DFT results

DFT (LDA) run on YAG (Y3Al5O12) finished: longitudinal wave velocity vl = 8.55 km s⁻¹, transverse speed of sound = 4.88 km s⁻¹, T_Debye = 738 K; vs measured: longitudinal speed of sound 8.56 km/s (garnet), transverse speed of sound 4.95 km/s, Debye temperature 750 K (single crystal)